rock-salt HgS by PBEsol+D3(BJ) => density of states within about 0.2 eV of the Fermi energy 0.453 states/eV per atom, mean Fermi speed 6.177 10⁵ m/s